First-principles data

LaYPdGa in Amm2 | MACE-MPA-0 (machine-learned potential) (remark: doubtful: it relaxed to a cell whose proportions differ from the given one's by over 8%) | Voigt–Reuss–Hill shear modulus 16.46 GPa | Hill Young's modulus EH 44.87 GPa | Poisson's ratio (Voigt–Reuss–Hill average) 0.363 | isotropic aggregate VP 3.383 km/s | transverse wave speed cT in a polycrystalline solid 1.569 km/s | Debye temperature from elastic wave velocities 179.7 K
Ca2PI in R-3m | DFT-LDA | Voigt–Reuss–Hill shear modulus 25.84 GPa | Hill Young's modulus EH 64.10 GPa | stiffness matrix element C11 83.59 GPa | stiffness matrix element C12 23.73 GPa | stiffness matrix element C13 23.93 GPa
GdSc3In2N6 in P3m1 | HSE06 hybrid DFT | volume per atom 12.4 A^3/atom
Hf2GaC in P63/mmc | r2SCAN meta-GGA | DOS within ~0.2 eV of EF 0.271 states/eV per atom
Sc2InAlN4 in P2/m | DD-RSH-CAM | calculated Eg (direct) 2.952 eV
LiSrCuF6 in P312 | r2SCAN+D4 | volume per atom 13.0 A^3/atom
BeZn3Te4 in P3m1 | r2SCAN meta-GGA | minimum optical phonon frequency ω_min at the Γ point (imaginary modes negative) 37.18 cm⁻¹ | lattice thermal conductivity at 300 K, averaged over x, y and z 15.67 W m⁻¹ K⁻¹ | lattice thermal conductivity κ⊥ (normal to c) at 300 K 16.71 W m⁻¹ K⁻¹ | lattice thermal conductivity κL along c at 300 K 13.60 W m⁻¹ K⁻¹ | lattice thermal conductivity (κxx + κyy + κzz)/3 at 300 K with one isotope per element 16.35 W m⁻¹ K⁻¹
Ru2CuAl in Fm-3m | DFT (PBEsol) | volume per atom 12.8 A^3/atom